amorphous indium tungsten oxide (In:W = 14:1 in atomic ratio) with interstitial hydrogen, 156-atom sample no. 5
functional: HISS + transition-state theory with r2SCAN prefactors
remark: a learned potential made the glass; the activation energy is too high, to judge by measurements on In-Ga-Zn oxides
log10 D (cm²/s) at 100 °C, q = +1: -20.6
log10 D (cm²/s) at 200 °C, q = +1: -16.4
log10 D (cm²/s) at 300 °C, q = +1: -13.7
log10 D (cm²/s) at 400 °C, q = +1: -11.8

interstitial H in amorphous In-Ga-Zn oxide (In:Ga:Zn = 10:1:1), 177-atom sample no. 5
functional: HSE06 + transition-state theory with r2SCAN prefactors
remark: a learned potential made the glass; the activation energy is too high, to judge by measurements
log10 D (cm²/s) at 100 °C, q = +1: -18.5
log10 D (cm²/s) at 200 °C, q = +1: -14.8
log10 D (cm²/s) at 300 °C, q = +1: -12.4
log10 D (cm²/s) at 400 °C, q = +1: -10.7